At the ωB97X-D3(BJ) level, gaseous Fe(iPr-amd) (name: (N,N'-diisopropylacetamidinato)iron) (remark: a ground state's spin is unsure) shows a shortest Fe-N distance (center to ligand) of 2.063 Å, a longest Fe-N distance (center to ligand) of 2.068 Å and a N-Fe-N angle of 65 degrees. According to PBE0-D3(BJ), gaseous Fe(nacnac)3 (nacnac: N,N'-dimethyl-2,4-pentanediiminato) (remark: a ground state's spin is unsure) has a shortest Fe-N distance (centre to ligand) of 1.954 Å, a longest Fe-N distance (centre to ligand) of 2.047 Å, an intrinsic atomic orbital charge on the central Fe of 1.19 e and a Bader charge on the central Fe of 1.47 e. At the PBE0-D3(BJ) level, gaseous Fe(Me-amd)3 (Me-amd: N,N'-dimethylacetamidinato) (remark: a ground state's spin is unsure) shows a shortest Fe-N distance (centre to ligand) of 2.086 Å, a longest Fe-N distance (centre to ligand) of 2.092 Å, an intrinsic atomic orbital charge on the central Fe of 1.72 e and a Bader charge on the central Fe of 1.81 e. At the PBE0-D3(BJ) level, gaseous Fe(Me-amd)2 (Me-amd: N,N'-dimethylacetamidinato) (remark: a ground state's spin is unsure) shows a shortest Fe-N distance (centre to ligand) of 2.034 Å, a longest Fe-N distance (centre to ligand) of 2.037 Å, an intrinsic atomic orbital charge on the central Fe of 1.21 e and a Bader charge on the central Fe of 1.31 e.